First-principles data

At the HSE level, 2H delafossite CuAlO2 (-0.8% biaxial strain in the (10-10) plane) shows a computed energy band gap of 3.6 eV.
At the GGA-PBEsol level, NbMo5 (Cmmm) shows a DOS near E_F (about ±0.2 eV) of 0.531 states/eV per atom, a Hill shear modulus of 118.2 GPa, a VRH Young's modulus of 308.4 GPa, a Hill-averaged Poisson ratio of 0.305, a longitudinal wave speed c_L in a polycrystal of 6.448 km/s and a v_t (polycrystal) of 3.415 km/s.